Simulation summary

formula, symmetry, method, remark, ΔH_mix relative to ThCl4 (I41/amd) and HfCl4 (I41/amd) [meV atom⁻¹]
Cl8HfTh, "I-4m2, tetragonal", LDA+SOC, doubtful: it includes the strain energy of another functional's geometry, 20.54